Formula, Case, Theory, Remark, Lower limit of log10 of the uptake rate on Cl-terminated Si over that on HfO2 (250 °C), Upper limit of log10 of the uptake rate on Cl-terminated Si over that on HfO2 (250 °C)
"Si(100)-(2×1), with one Cl on each dimer atom versus amorphous HfO2 with 6.7 OH per nm²", "initial uptake of MoO2Cl2 after the inhibitor (dimethylamino)trimethylsilane (100 Pa; a layer with a one-molecule gap in each cell wherever it stays), precursor at 10 Pa", transition-state theory on HSE06-D3(BJ)//r2SCAN+rVV10 (no better than guessing on published processes), "r2SCAN+rVV10 missed its lab check on sticking probabilities; first steps on ideal surfaces, not a film's selectivity; one patch of a glass that a learned potential made; the limits are for a further step that takes 1 s or no time; this approach missed its lab check on selectivity", -13.7, -7.4